Within DFT-PBEsol, tetragonal RuAl2 (#139) is found to have an average volume per atom of 13.7 A^3/atom.

monoclinic MgY4Se7 (#8) (+2% [010] uniaxial strain) was studied in DFT-r2SCAN, where its average volume per atom equals 25.5 A^3/atom.

Within TM, NaRhTe2 (R-3m) is found to have an average volume per atom of 24.6 A^3/atom.

Within PET-MAD-S 1.6 (machine-learned potential), Mg3Hf4Zr2 (P-1) is found to have an average volume per atom of 22.9 A^3/atom.

monoclinic Y4In3GaSe2 (#6) was studied in r2SCAN+SOC, where its average volume per atom equals 25.1 A^3/atom.

Within sX-LDA, tetragonal Rb2KNbO4 (#121) is found to have an average volume per atom of 21.9 A^3/atom.

Within rev-vdW-DF2, SrCu (R-3m) is found to have an average volume per atom of 30.5 A^3/atom.

trigonal Ba3SSe2 (#164) was studied in MACE-MPA-0+D3(BJ) (machine-learned potential), where its average volume per atom equals 34.9 A^3/atom.